{"formula": "Y2O2Te", "sg": "I4/mmm", "xc": "DD-r2SCANH with spin-orbit coupling", "bandgap difference (lowest direct − fundamental, DD-r2SCANH) [eV]": 1.17}
{"formula": "LuPaO₄", "sg": "I4₁/amd, No. 141", "xc": "DD-r2SCANH with spin-orbit coupling", "bandgap difference (lowest direct − fundamental, DD-r2SCANH) [eV]": 0.21}
{"formula": "CaCN₂", "sg": "R3̄m, No. 166", "xc": "DD-r2SCANH", "bandgap difference (lowest direct − fundamental, DD-r2SCANH) [eV]": 0.79}
{"formula": "BaC₄O₄", "sg": "I4̄m2, No. 119", "xc": "DD-r2SCANH with spin-orbit coupling", "bandgap difference (lowest direct − fundamental, DD-r2SCANH) [eV]": 0.00}
{"formula": "KNbO₃", "sg": "R3, No. 146", "xc": "DD-r2SCANH with spin-orbit coupling", "bandgap difference (lowest direct − fundamental, DD-r2SCANH) [eV]": 0.23}
{"formula": "CsAu(IO3)4", "sg": "C2", "xc": "DD-r2SCANH with spin-orbit coupling", "bandgap difference (lowest direct − fundamental, DD-r2SCANH) [eV]": 0.11}
{"formula": "SiN", "sg": "Pbca, No. 61", "xc": "DD-r2SCANH", "bandgap difference (lowest direct − fundamental, DD-r2SCANH) [eV]": 0.00}
{"formula": "Cs₂PtSe₂", "sg": "Immm, No. 71", "xc": "DD-r2SCANH with spin-orbit coupling", "bandgap difference (lowest direct − fundamental, DD-r2SCANH) [eV]": 0.48}
{"formula": "PbFCl-type CaBrF", "sg": "P4/nmm", "xc": "DD-r2SCANH with spin-orbit coupling", "bandgap difference (lowest direct − fundamental, DD-r2SCANH) [eV]": 0.00}
{"formula": "RbReO4", "sg": "I41/a", "xc": "DD-r2SCANH with spin-orbit coupling", "bandgap difference (lowest direct − fundamental, DD-r2SCANH) [eV]": 0.00}
{"formula": "SrBiO₂Br", "sg": "Cmcm, No. 63", "xc": "DD-r2SCANH with spin-orbit coupling", "bandgap difference (lowest direct − fundamental, DD-r2SCANH) [eV]": 0.14}
{"formula": "Cs₂ThO₃", "sg": "C2/m, No. 12", "xc": "DD-r2SCANH with spin-orbit coupling", "bandgap difference (lowest direct − fundamental, DD-r2SCANH) [eV]": 0.06}
{"formula": "NaCuTiS₃", "sg": "Pnma, No. 62", "xc": "DD-r2SCANH with spin-orbit coupling", "bandgap difference (lowest direct − fundamental, DD-r2SCANH) [eV]": 0.01}
{"formula": "Lu₃GaO₆", "sg": "Cmc2₁, No. 36", "xc": "DD-r2SCANH with spin-orbit coupling", "bandgap difference (lowest direct − fundamental, DD-r2SCANH) [eV]": 0.08}
{"formula": "MgIn₂Si₂O₈", "sg": "P2₁/c, No. 14", "xc": "DD-r2SCANH with spin-orbit coupling", "bandgap difference (lowest direct − fundamental, DD-r2SCANH) [eV]": 0.00}
{"formula": "YCuTe₂", "sg": "P3m1, No. 156", "xc": "DD-r2SCANH with spin-orbit coupling", "bandgap difference (lowest direct − fundamental, DD-r2SCANH) [eV]": 0.98}
{"formula": "CsAgF6", "sg": "R-3", "xc": "DD-r2SCANH with spin-orbit coupling", "bandgap difference (lowest direct − fundamental, DD-r2SCANH) [eV]": 0.05}
{"formula": "BaTe₃", "sg": "P4̄2₁m, No. 113", "xc": "DD-r2SCANH with spin-orbit coupling", "bandgap difference (lowest direct − fundamental, DD-r2SCANH) [eV]": 0.01}
{"formula": "Tl₄Sn₂SiO₃(PO₄)₂", "sg": "P2₁, No. 4", "xc": "DD-r2SCANH with spin-orbit coupling", "bandgap difference (lowest direct − fundamental, DD-r2SCANH) [eV]": 0.02}
{"formula": "CsIF", "sg": "I4/mmm, No. 139", "xc": "DD-r2SCANH with spin-orbit coupling", "bandgap difference (lowest direct − fundamental, DD-r2SCANH) [eV]": 0.00}
{"formula": "Si₃P₂", "sg": "P2₁/m, No. 11", "xc": "DD-r2SCANH", "bandgap difference (lowest direct − fundamental, DD-r2SCANH) [eV]": 0.06}
{"formula": "PdGa₂Se₄", "sg": "I4/m, No. 87", "xc": "DD-r2SCANH with spin-orbit coupling", "bandgap difference (lowest direct − fundamental, DD-r2SCANH) [eV]": 0.21}
{"formula": "CuAuI₂", "sg": "I4̄2d, No. 122", "xc": "DD-r2SCANH with spin-orbit coupling", "bandgap difference (lowest direct − fundamental, DD-r2SCANH) [eV]": 0.00}
{"formula": "chalcopyrite CaGeN₂", "xc": "DD-r2SCANH with spin-orbit coupling", "bandgap difference (lowest direct − fundamental, DD-r2SCANH) [eV]": 0.00}
{"formula": "Li₃Cu₂In₅O₁₀", "sg": "R3̄m, No. 166", "xc": "DD-r2SCANH with spin-orbit coupling", "bandgap difference (lowest direct − fundamental, DD-r2SCANH) [eV]": 1.08}
{"formula": "Rb₃MoO₃F₃", "sg": "R3, No. 146", "xc": "DD-r2SCANH with spin-orbit coupling", "bandgap difference (lowest direct − fundamental, DD-r2SCANH) [eV]": 0.00}
{"formula": "ZrOS", "sg": "Pnma, No. 62", "xc": "DD-r2SCANH with spin-orbit coupling", "bandgap difference (lowest direct − fundamental, DD-r2SCANH) [eV]": 0.29}
{"formula": "Cs₂BrCl₅", "sg": "R3̄m, No. 166", "xc": "DD-r2SCANH with spin-orbit coupling", "bandgap difference (lowest direct − fundamental, DD-r2SCANH) [eV]": 0.12}
{"formula": "Ba₂H₂ICl", "sg": "P4mm, No. 99", "xc": "DD-r2SCANH with spin-orbit coupling", "bandgap difference (lowest direct − fundamental, DD-r2SCANH) [eV]": 0.00}
{"formula": "γ-PdCl2", "sg": "P21/c", "xc": "DD-r2SCANH with spin-orbit coupling", "bandgap difference (lowest direct − fundamental, DD-r2SCANH) [eV]": 0.36}
{"formula": "CaZr(BO₃)₂", "sg": "R3̄, No. 148", "xc": "DD-r2SCANH with spin-orbit coupling", "bandgap difference (lowest direct − fundamental, DD-r2SCANH) [eV]": 0.00}
{"formula": "KGaO₂", "sg": "Pna2₁, No. 33", "xc": "DD-r2SCANH with spin-orbit coupling", "bandgap difference (lowest direct − fundamental, DD-r2SCANH) [eV]": 0.00}